{"compound": "unsupported 8-cation-layer HfO2 (112) slab cleaved from the tetragonal P42/nmc phase", "system": "H2O adsorbed on both surfaces at 2 per 36 Å² each, indexed to lattice parameters 3.6, 3.6 and 5.2 Å", "method": "one-shot HSE06 on r2SCAN+rVV10 orbitals and geometries", "remark": "the same calculation in r2SCAN+rVV10 missed its lab check; it may have no barrier to the lower form; only metastable", "surface formation energy (mean of both faces, relative to the crystal and free H2O at 0 K) [J m-2]": 0.06}
{"compound": "4H-silicon carbide", "space_group": "P63mc, #186", "system": "pair made of boron at the silicon position and magnesium at the silicon position, most favourable atomic arrangement for each defect charge", "method": "DD-r2SCAN", "remark": "not checked against measurements", "relaxation volume in charge state -2 with the Fermi level at the valence band maximum [Å³]": 1.6, "relaxation volume in charge state -2 with the Fermi level at the conduction band minimum [Å³]": 0.6, "change in formation energy per unit tensile biaxial strain in the (001) plane for charge state -2 with the Fermi level at the valence band maximum [meV/%]": 30, "dE_f/dε for uniaxial stress ∥ [100] (ε > 0 in tension, q = -2, EF = E_VBM, min. over orientations) [meV/%]": -4, "maximum strain derivative of the defect formation energy over orientations, uniaxial tension along [100], charge state -2, Fermi level at the VBM [meV/%]": 20}
{"compound": "hexacoordinate site on the (100) face of ScF3", "system": "reaction Sc(HCOO)3* → Sc vacancy + Sc(HCOO)3(g) at a top Sc atom (originally bonded to 6 F), A = 1.62 nm² per surface cell", "method": "rev-vdW-DF2//r2SCAN+rVV10", "remark": "not checked against measurements; a state may be metastable; includes a rearrangement of the surface; the vacancy's form may be peculiar to r2SCAN+rVV10", "etch product desorption energy [eV]": 4.59}
{"compound": "CaF2", "space_group": "Fm-3m", "system": "Pt on Ca's site", "method": "DD-RSH-CAM", "remark": "this charge state isn't settled", "dNN(Pt–F) at q = +4 [Å]": 1.91, "platinum displacement from the lattice site in the +4 charge state [Å]": 0.00, "dNN(Pt–F) at q = +2 [Å]": 1.90, "platinum displacement from the lattice site in the +2 charge state [Å]": 0.00, "dNN(Pt–F) at q = +1 [Å]": 1.95, "platinum displacement from the lattice site in the +1 charge state [Å]": 0.00}